First-principles data

V_O in amorphous In-Hf-O (In:Hf = 5:1 at. ratio) (averaged over sites) was studied in DD-PBE0 (remark: a learned potential made the glass; leaves out levels buried in the valence band, so may be too shallow; some of its traps are shallow in r2SCAN, and may ionise in a larger cell), where its occupied defect Kohn–Sham eigenvalue relative to the CBM, charge 0 equals -1.71 eV.